When a Te atom (bonded to 2 Si) of gaseous bis(trimethylsilyl)tellurium (Te(SiMe3)2) (free molecule) is calculated with PBEsol ΔSCF on r2SCAN+rVV10 geometries (remark: its lab check passed, but lacked some of these elements), the core-level Te 3d5/2 binding-energy shift (relative to Te bonded to 2 C in gaseous TeEt2) is -0.86 eV.
We ran r2SCAN ΔSCF on r2SCAN+rVV10 geometries on a Te atom (bonded to 2 C) of gaseous bis(tert-butyl)tellurium (Te(tBu)2) (free molecule) (remark: its lab check passed, but lacked some of these elements) and found that its core-level Te 3d5/2 binding-energy shift (relative to Te bonded to 2 C in gaseous TeEt2) is -0.59 eV, its initial-state part of the Te 3d5/2 shift (relative to Te bonded to 2 C in gaseous TeEt2) is -0.22 eV and its final-state (screening) part of the Te 3d5/2 shift (relative to Te bonded to 2 C in gaseous TeEt2) is -0.37 eV.